First-principles data

We ran r²SCAN+rVV10 on the reaction Hf(NEtMe)4 → C12H31HfN4* + H* (by C-H scission; Hf(NEtMe)4 = tetrakis(ethylmethylamido)hafnium) at a full inhibitor layer of 3-hexyne (bound by hexyne → C6H9* + ½ H2; 2.7 per nm²), less one molecule per cell, on bare (111) face of copper (surface cell area 1.48 nm²) (remark: the inhibitors move aside, over an unknown barrier) and found that its C–H distance between the reacting atoms in the transition state is 2.07 Å, its H–Cu distance between the reacting atoms in the transition state is 1.83 Å and its C–Cu distance between the reacting atoms in the transition state is 3.49 Å.
When interstitial F in monoclinic HfO2 [P21/c] is calculated with DFT-HSE06 (remark: the guest may have taken a host atom's site), the minimum F–Hf interatomic distance in charge state +1 is 2.16 Å.